Computed values

* HfZrO4 (Pc), C on O's site, on the O site with 1 Hf + 2 Zr neighbours at a mean 2.11 Å, net spin 0 μB at charge 0 and 1 μB at charge -1, in a metastable form at charge -1: DFT-r2SCAN (remark: one charge is never the lowest (negative U); a lower electronic state was found; such energies were too low in their lab check) vertical photoionisation energy for electron release from charge state -1 3.53 eV
* 2H-MoTe2 (P63/mmc) doped on the Te site to As/(As + Te) = 6.25% (1.6×10²¹ cm⁻³), bulk layered host, neutral dopants in periodic supercell geometry, lattice parameters held at undoped r2SCAN+rVV10 values, site sym. 3m: r2SCAN+rVV10 (remark: not checked against measurements) average distance from As to its nearest neighbors 2.520 Å, As off-center displacement 0.15 Å, average nearest-neighbor distance of the replaced atom in the undoped crystal 2.722 Å
* HF–HCl mixed-etchant cleavage of the Si-O bond of Si(OH)F2-OH in aqueous solution, 1 M pre-complexed etchant, +3 explicit H2O, associative route: DLPNO-CCSD(T)/CBS//B3LYP-D4 plus ωB97M-V/SMD solvation (remark: this method missed its lab check) free energy of activation ΔG_act (25 °C, max. rise from reactants or any prior minimum) 43.6 kJ/mol, common logarithm of the transition-state theory (TST) rate per bond per second with 1 molar pre-associated etchant at 25 °C 5.2
* a shorted capacitor of wurtzite Al0.86Sc0.14N (0001) between Ta-ended TaN(111) electrodes, 8 cation planes thick, ordered alloy with zigzag chains of the rarer cation, rock-salt TaN strained to fit the film, abrupt single-domain model, at the interface that the polarization points away from: r2SCAN+rVV10 (remark: not checked against measurements; an electrode reconstructed) distance between the film's outermost cation plane and the first electrode plane 2.65 Å, buckling of the interfacial electrode plane 0.23 Å, areal charge density σ of the nearer electrode half from Bader analysis 3.31 e/nm², mean Bader charge on the outermost nitrogen atoms of the film -2.14 e, greatest out-of-plane protrusion of the film's N atoms past its interfacial cation layer 0.56 Å